Task: estimate the DFT-r2SCAN result for AgLaTi₂O₆ (R32, #155).
Answer: O p-orbital contribution to the top of the valence band 44 % and Ag d-orbital contribution to the top of the valence band 53 %

Q: What does DFT-r2SCAN give for KBa3CuO4 (I4mm)?
A: The O p-orbital contribution to the top of the valence band is 55 % and the Cu d-orbital contribution to the top of the valence band is 40 %.

Q: What does r²SCAN+rVV10 give for Pb₂OI₂ (P2₁/m, #11)?
A: The O p-orbital contribution to the top of the valence band is 63 %.

Task: estimate the DFT-r2SCAN result for Ba₂Hg₂O₃I₂ (P1̄, #2).
Answer: O p-orbital contribution to the top of the valence band 46 %

Q: What does DFT-r2SCAN give for PbBiO2Cl (Cmcm)?
A: The O p-orbital contribution to the top of the valence band is 49 %.

Q: What does DFT-r2SCAN give for PbReO₄Cl (Pmn2₁, #31)?
A: The O p-orbital contribution to the top of the valence band is 22 %.

Q: What does DFT-r2SCAN give for Ba2CdZnO2S2 (I-4m2)?
A: The O p-orbital contribution to the top of the valence band is 79 %.

Q: What does r²SCAN+rVV10 give for TlInO₂Cl₂ (Pmm2, #25)?
A: The O p-orbital contribution to the top of the valence band is 84 %.